DFT results

SnSi2Ge3 in I-4m2, +2% axial strain along [001] at fixed cross-section by r2SCAN-L -> energy relative to the unstrained cell 1.048 meV/atom, uniaxial stress, positive in tension 2.359 GPa
YAgP in P-6m2 by SevenNet-0 (machine-learned potential) -> formation energy -0.78 eV per atom
Ga2Al2As3Sb in Fmm2 by GFN1-xTB (tight binding) -> bulk modulus 61 GPa
Ag2HgGeS2Se2 in Fmm2 by DFT-PBEsol -> volume 24.1 Å³ per atom
FeIr3 in P4/mmm, +3.6% biaxial strain parallel to (110) by hybrid DFT (HSE06) -> density of states within about 0.4 eV of the Fermi level 0.755 states/eV per atom, highest zone-centre vibration of the computed cell 193.0 cm⁻¹, largest spin moment on one atom 3.740 μB, energy relative to the unstrained cell 64.16 meV/atom, mean in-plane stress, positive in tension 19.41 GPa
RbKNaP in F-43m by PBE0 -> volume 28.5 Å³ per atom
K3LuBr6 in R3 by DFT (r2SCAN) -> volume 37.4 Å³ per atom
rocksalt YAs by DFT (r2SCAN) -> lattice constant a 5.823 Å, density 5.510 g/cm³, mean distance to the nearest neighbour 2.912 Å, mean distance from As to its 6 nearest neighbours 2.912 Å [lab value: a = 5.786 Å (NaCl type), density 5.59 g/cm³ (298 K)]